LDA predicts that Pt2CuIn4 (R-3m) has a DOS near EF (about ±0.4 eV) of 0.442 states/eV per atom. r2SCAN+D3(BJ) gives a two-dimensional (2D) nanosheet of HgHI (P1) (2L) an energy of cleavage of 0.09 J/m². r²SCAN gives Pt6AlGa (I-42m) a DOS near EF (about ±0.4 eV) of 0.493 states/eV per atom and an energy of mixing ΔE_mix (reference states: Pt3Al and Pt3Ga, both in space group I4/mcm) of 1.777 meV/atom. MVS gives the (010) surface of SrCuCo2F8 (Cmmm) (7.2 Å film) a largest on-site spin moment of 2.921 μB. HISS+SOC predicts that a (110) film of MgScZr2 (about 9 Å thick, with Li for the outermost Mg) has a DOS near EF (about ±0.2 eV) of 0.978 states/eV per atom. HSE06 gives the (110) surface of IrRhAl2 (Fm-3m) (4.2 Å slab) a DOS near EF (about ±0.2 eV) of 0.443 states/eV per atom. TASK predicts that VPO5 (P4/nmm) has a theoretical energy gap of 2.15 eV. MACE-MPA-0 (machine-learned potential) predicts that WV2IrO8 (Imm2) (remark: doubtful: it relaxed to a cell whose proportions differ from the given one's by over 8%) has a bulk modulus B0 of 181 GPa. RS-DDH gives CdCN2 (R-3m) a theoretical widest band gap in the vicinity of the Fermi level of 4.303 eV and a theoretical E_gap (HOMO-LUMO) of 4.303 eV. r²SCAN gives neutral V_Pd (site 2 of 4) in Pd9AuSn2 (P4/mmm) (24-atom cell, chemical potentials of the pure elements) an E_form of 1.00 eV. r²SCAN predicts that the (11-20) surface of Hf4SbAsP2 (P-6m2) (7.4 Å slab) has a mean NN distance of 2.561 Å, a distance between the top and bottom atomic planes of the slab of 6.357 Å and a shortest interatomic distance of 2.470 Å. r²SCAN predicts that the (100) surface of MoNi2Si2 (P4/mbm) (10.1 Å slab) has a work function of 5.19 eV. LDA gives neutral S_Se (site 1 of 5) in Hf3Zr2S5Se5 (P3m1) (45-atom supercell) a theoretical widest band gap in the vicinity of the Fermi level of 0.452 eV and a theoretical E_gap (HOMO-LUMO) of 0.452 eV. HSE06 gives Ti2Co3Ni (R-3m) (remark: doubtful: the cells may be in different spin or electronic states, so their differences needn't come from the stated change) a DOS near EF (about ±0.4 eV) of 0.887 states/eV per atom. r²SCAN gives the (100) surface of IrRhNi2 (I-4m2) (7.2 Å slab) a mean NN distance of 2.505 Å, a distance between the top and bottom atomic planes of the slab of 5.340 Å and a shortest interatomic distance of 2.469 Å. MACE-MPA-0 (machine-learned potential) gives In2Ti2O7 (C2/m) a wavenumber of the lowest-lying optical phonon at the Brillouin zone centre (negative if imaginary) of 105.3 cm^-1.